First-principles data

Formula; Space group; Case; Theory; Remark; Conduction-band effective mass [m₀]
ordered Ti0.5Zr0.5O2; No. 12; uniaxial strain ∥ [001]: +3%; r2SCAN meta-GGA; doubtful; 3.53
Rb3NbTe4; I-43m; -; BEEF-vdW; -; 0.86
Cs2InCl5; P4/mmm; +1% uniaxial strain along [100], other dimensions held; DFT-LDA; doubtful: the pseudopotential, basis or grid may have caused an error; 1.02
Ga2F3; C2/m; at 16 GPa; GLLB-SC; -; 0.51
LiIO3; P63; +2% uniaxial strain along [0001]; r2SCAN meta-GGA; -; 0.75
IrTeBr; P3m1; -; r2SCAN+rVV10; -; 1.04
Na2ZnSiS4; No. 7; -; N12; -; 0.34
Ca6STeSe4; No. 12; -; r2SCAN meta-GGA; doubtful; 0.40